Simulation summary

Compound & Symmetry & Functional & Result \\
\hline
Ga4N3P & P3m1, No. 156 & PBE+D3 & density of states within about 0.2 eV of the Fermi level 0.063 states/eV per atom \\
ZrTaCN & P4/mmm, No. 123 & PET-MAD-S 1.6 (machine-learned potential) & volume 11.7 Å³ per atom \\